{"formula": "single Ru atom on free-standing pristine h-BN monolayer", "xc": "HSE06+rVV10 on r2SCAN+rVV10 geometries", "remark": "the same calculation in r2SCAN+rVV10 missed its lab check; the top is a crossing of two electronic states", "energy of the transition state for crossing the sheet, with the free atom as zero [eV]": 5.23}